DFT results

Zr$_4$ZnSb (P4/mcc), (101)-oriented surface, slab thickness = 8.6 Å | DFT-PBEsol | surface energy 1.59 J/m²
Mg$_3$Zr$_4$ (P6$_3$/m), (0001)-oriented surface, slab thickness = 9.9 Å | DFT-PBEsol | surface energy 1.31 J/m²